DFT results

When a neutral vacancy on the Au sublattice (site 4 of 4) in Au3CuSn4 (P-3m1) (48-atom supercell, elemental reference states) is calculated with HSE06 hybrid DFT (remark: doubtful: it includes the strain energy of another functional's geometry), the defect formation energy is 0.47 eV. When a neutral vacancy on the Al sublattice (next to 6 Al, 3 Cu and 3 Ni) in Ni2CuAl2 (R3m) (35-atom supercell, elemental reference states) is calculated with HSE06 hybrid DFT (remark: doubtful: it includes the strain energy of another functional's geometry), the defect formation energy is 1.28 eV. We ran SevenNet-0 (machine-learned potential) on a neutral vacancy on the Si sublattice (site 5 of 5) in ordered Sn0.375Si0.625 (Pm) (Sn-rich limit, 32-atom supercell) and found that its defect formation energy is 1.27 eV. We ran r2SCAN meta-GGA on a neutral vacancy on the Au sublattice (site 2 of 2) in MnAu2 (Pnma) (Au-rich limit, 24-atom supercell) and found that its defect formation energy is 0.88 eV. We ran HSE06 hybrid DFT on a neutral Sr vacancy (next to 1 Au, 8 Sn and 5 Sr) in Sr5Au2Sn5 (C2/m) (36-atom cell, from the pure elements) (remark: doubtful: it includes the strain energy of another functional's geometry) and found that its defect formation energy is 2.27 eV. When a neutral Sr self-interstitial in SrMnNiGe2 (I-4m2) (25-atom supercell, elemental reference states) is calculated with r2SCAN meta-GGA, the defect formation energy is 4.29 eV. When a neutral Nb-on-Pd antisite in NbPt5Pd2 (I4/mmm) (32-atom cell, from the pure elements) is calculated with DFT (PBEsol), the defect formation energy is -2.07 eV. We ran PET-MAD-S 1.6 (machine-learned potential) on a neutral Ti self-interstitial in Ti3N (R-3c) (Ti-rich limit, 32-atom supercell) and found that its defect formation energy is 4.24 eV. We ran PET-MAD-S 1.6 (machine-learned potential) on neutral Ru on the Al site (13-fold site) in RuGa2Al6 (P31m) (27-atom supercell, elemental reference states) and found that its defect formation energy is -1.06 eV. We ran SCAN+rVV10 on a neutral vacancy on the Hg sublattice (next to 4 Te) in Cd3Hg3SeTe5 (P1) (24-atom supercell, elemental reference states) (remark: doubtful: it includes the strain energy of another functional's geometry) and found that its defect formation energy is 1.80 eV. When a neutral vacancy on the In sublattice in Ba2OsInO6 (Fm-3m) (40-atom supercell, elemental reference states) is calculated with r2SCAN meta-GGA (remark: not the ground state; doubtful), the defect formation energy is 3.65 eV. We ran SCAN+rVV10 on neutral Ga on the In site (site 1 of 4) in ordered In0.8Ga0.2As0.8Sb0.2 (Imm2) (30-atom supercell, elemental reference states) (remark: doubtful: it includes the strain energy of another functional's geometry) and found that its defect formation energy is 0.02 eV. We ran r2SCAN meta-GGA on a neutral vacancy on the O sublattice (2-fold site) in Al3PO7 (R3m) (33-atom supercell, elemental reference states) (remark: doubtful: two programs disagree under PBEsol) and found that its defect formation energy is 5.09 eV. When neutral Cu in an interstitial position in LaZnF5 (C2/c) (28-atom supercell, elemental reference states) is calculated with r2SCAN+D3(BJ), the defect formation energy is 3.25 eV. We ran HSE06 hybrid DFT on a neutral vacancy on the Ba sublattice in Ba2CaPd3Bi4 (P-4m2) (30-atom supercell, elemental reference states) (remark: doubtful: it includes the strain energy of another functional's geometry) and found that its defect formation energy is 3.89 eV. When a neutral vacancy on the S sublattice in Tl6SBr4 (P4/mnc) (44-atom supercell, elemental reference states) is calculated with SevenNet-0 (machine-learned potential), the defect formation energy is 1.04 eV. When a neutral Si-on-Ge antisite (site 1 of 3) in SnSi7C2Ge6 (Imm2) (32-atom cell, from the pure elements) is calculated with AM05 (remark: doubtful: it includes the strain energy of another functional's geometry), the defect formation energy is -0.12 eV. When a neutral vacancy on the Pt sublattice in RuPt (R-3m) (Pt-rich limit, 32-atom supercell) is calculated with DFT (PBEsol), the defect formation energy is 1.60 eV. We ran DFT-LDA on a neutral S vacancy in marcasite FeS2 (Pnnm) (24-atom cell, Fe-rich) and found that its defect formation energy is 2.59 eV. When neutral N in an interstitial position in Sr2PtPd3Si4 (C222) (30-atom supercell, elemental reference states) is calculated with SG4 (remark: doubtful: it includes the strain energy of another functional's geometry), the defect formation energy is 0.13 eV. When a neutral vacancy on the Sc sublattice (site 1 of 3) in Mg4Sc5Au (P4/mmm) (40-atom supercell, elemental reference states) is calculated with SOGGA (remark: doubtful: it includes the strain energy of another functional's geometry), the defect formation energy is 1.64 eV. When neutral Ta on the Cr site in Ta3CrAl2C2 (P3m1) (32-atom supercell, elemental reference states) is calculated with SevenNet-0 (machine-learned potential), the defect formation energy is -0.29 eV. When a neutral vacancy on the Br sublattice (1-fold site) in niobium oxytribromide (P-42_1m) (40-atom supercell, elemental reference states) is calculated with vdW-DF-C09 (remark: doubtful: it includes the strain energy of another functional's geometry), the defect formation energy is 2.48 eV. When neutral F in an interstitial position in ordered ZrW0.5Mo0.5S4 (Pmm2) (24-atom supercell, elemental reference states) is calculated with PET-MAD-S 1.6 (machine-learned potential) (remark: doubtful: it includes the strain energy of another functional's geometry), the defect formation energy is -1.45 eV.